Crystal; Symmetry; Case; Theory; Remark; Result
Cu2Sb-type manganese aluminum germanide (100); -; film 3.8 angstroms in thickness; DFT-PBEsol; -; "mean nearest-neighbour distance 2.492 angstrom; separation of the film's two opposite outermost atomic planes 2.651 angstrom; closest atom–atom distance 2.486 angstrom"
GdZn (110); Pm-3m; film 5.1 angstroms in thickness; DFT-PBE; -; "mean nearest-neighbour distance 3.017 angstrom; separation of the film's two opposite outermost atomic planes 2.746 angstrom; closest atom–atom distance 3.017 angstrom"
IrCo3Ru2 (10-10); P-3m1; film 4.5 angstroms in thickness; DFT-PBEsol; -; "mean nearest-neighbour distance 2.426 angstrom; separation of the film's two opposite outermost atomic planes 3.457 angstrom; closest atom–atom distance 2.352 angstrom"
hcp scandium (0001); P63/mmc; film 5.1 angstroms in thickness; DFT-PBEsol; -; "mean nearest-neighbour distance 3.008 angstrom; separation of the film's two opposite outermost atomic planes 2.339 angstrom; closest atom–atom distance 3.008 angstrom"
Ti2SiGe; C2/m; (010) surface, 7.3 Å film; DFT-PBE; doubtful; "mean nearest-neighbour distance 2.626 angstrom; separation of the film's two opposite outermost atomic planes 5.743 angstrom; closest atom–atom distance 2.551 angstrom"
LaAu2Si2 (100); I4/mmm; film 6.6 angstroms in thickness; DFT-PBE; -; "mean nearest-neighbour distance 2.634 angstrom; separation of the film's two opposite outermost atomic planes 4.637 angstrom; closest atom–atom distance 2.406 angstrom"
TiAu2 (110); I4/mmm; film 7.2 angstroms in thickness; DFT-PBEsol; -; "mean nearest-neighbour distance 2.756 angstrom; separation of the film's two opposite outermost atomic planes 4.821 angstrom; closest atom–atom distance 2.735 angstrom"
TiCuAl3 (11-20); P3m1; film 8.3 angstroms in thickness; DFT-PBEsol; -; "mean nearest-neighbour distance 2.556 angstrom; separation of the film's two opposite outermost atomic planes 6.540 angstrom; closest atom–atom distance 2.375 angstrom"
ordered PtSe1.75Te0.25; Cm; two-dimensional crystal, 2 ML; PBE+D3(BJ); -; "mean nearest-neighbour distance 2.536 angstrom; z_max − z_min of the atomic positions 17.46 angstrom; average interlayer spacing 9.807 angstrom"
zinc-blende ZnS; F-43m; (110) surface, 9.5 Å film; DFT-PBEsol; -; "mean nearest-neighbour distance 2.278 angstrom; separation of the film's two opposite outermost atomic planes 7.855 angstrom; closest atom–atom distance 2.245 angstrom"
Sb2SSeTe; R3m; two-dimensional crystal, 1-layer-thick film; PBE+D3(BJ); -; "mean nearest-neighbour distance 2.821 angstrom; z_max − z_min of the atomic positions 7.063 angstrom; unit-cell edge length a 4.039 angstrom"
Fe2NiO3; -; (001) film, about 13 Å thick, with Cr for the outermost Fe; DFT-PBE; -; "mean nearest-neighbour distance 2.053 angstrom; z_max − z_min of the atomic positions 11.58 angstrom; nearest-neighbour distance from a substitution site to the rest of the slab 1.957 angstrom"
ordered SnSe0.5Te0.5 (11-20); R-3m; film 6.5 angstroms in thickness; DFT-PBEsol; -; "mean nearest-neighbour distance 2.933 angstrom; separation of the film's two opposite outermost atomic planes 4.297 angstrom; closest atom–atom distance 2.868 angstrom"
CsCl-type CoFe (110); -; film 6.0 angstroms in thickness; DFT-PBE; -; "mean nearest-neighbour distance 2.435 angstrom; separation of the film's two opposite outermost atomic planes 4.048 angstrom; closest atom–atom distance 2.400 angstrom"
PtNiSi2 (010); Pmc21; film 5.9 angstroms in thickness; DFT-PBE; -; "mean nearest-neighbour distance 2.323 angstrom; separation of the film's two opposite outermost atomic planes 4.593 angstrom; closest atom–atom distance 2.296 angstrom"
TiNbSi4; F222; (110) surface, 4.1 Å film; DFT-PBEsol; -; "mean nearest-neighbour distance 2.479 angstrom; separation of the film's two opposite outermost atomic planes 2.665 angstrom; closest atom–atom distance 2.405 angstrom"